DFT results

monoclinic Bi₄Al₃GaO₁₂ (P2) by SevenNet-0 (machine-learned potential) → volume 14 Å³/atom
MnSn2 (I4/mcm), Nb substituting for Mn, 1 in 8 by DFT-PBEsol (remark: doubtful) → substitution energy -0.2 eV
Sb2STe2 (R-3m), sheet, 2 layers by rVV10 → cleavage energy 0.4 J/m2
Ba2Mg2Ga (C2/c), neutral Ga-on-Mg antisite, 40-atom cell, from the pure elements by rMS-RPBEl (remark: doubtful: it includes the strain energy of another functional's geometry) → formation energy -0.7 eV